{"compound": "bare monoclinic HfO2(-111)", "system": "C atom (in C6H18N3Sn; bonded to 3 H and N; C-N 1.47 Å; one of 5 alike) of the adsorbed product of the step Sn(NMe2)4 → Sn(NMe2)3* + NMe2*, coverage 0.76 per nm²", "method": "r²SCAN ΔSCF on r²SCAN+rVV10 geometries", "remark": "not checked against measurements; the product may have lower forms", "ΔBE(C 1s) relative to C bound to 3 H and N in TDMASn vapor [eV]": 0.20, "initial-state shift ΔE_init(C 1s) relative to C bonded to 3 H and N in a free Sn(NMe2)4 molecule [eV]": 1.35, "screening part of the carbon 1s chemical shift, ref. C bound to 3 H and N in gaseous TDMASn [eV]": -1.15}